Task: estimate the PBEsol result for Ga2Al5P7 (R3m).
Answer: incompressibility 86 GPa

Q: What does PBEsol give for cubic TiSrF6 (Fm-3m)?
A: The average ε∞ is 2.072, the isotropically averaged refractive index n(λ → ∞) is 1.440, the optical anisotropy Δn (ne − no) is 0.000 and the lowest zone-center optical phonon frequency (negative if imaginary) is 20.09 cm^-1.